Simulation summary

Task: estimate the DFT-r2SCAN result for an O atom (bonded to 1 In, 2 Ga and 1 Zn; 2.57 Å from the defect) at an O vacancy (charge +2; the missing O was bonded to 1 In, 1 Ga and 2 Zn; nearest metals In at 2.3 Å, Zn at 2.4 Å, Zn at 2.5 Å, Ga at 2.8 Å and Zn at 3.4 Å) in amorphous InGaZnO4 of low density (5.24 g/cm³) (remark: such values missed their lab check; a learned potential made the glass).
Answer: quadrupole coupling C_Q of ¹⁷O 4.24 MHz and field-gradient asymmetry η 0.31